HSE06 hybrid DFT gives a tungsten–vacancy defect pair (W_In–v_Ga) in ZnGaInO4 (P2/m) (Ga and Zn ordered in rows, charge +2, spin 1, on the In site with 6 O at a mean 2.19 Å, about C1 symmetry, nucleus: W with 7 O at 1.79 to 2.44 Å, part of the defect, 4.5 Å from the atom with the most spin) (remark: transition-metal guests' couplings missed their lab check; the isotropic part lacks core polarization; in a test radical the isotropic part was over 25% off the all-electron value) an anisotropic ¹⁸³W hyperfine coupling constant b (A∥ = a + 2b) of 0.03 MHz.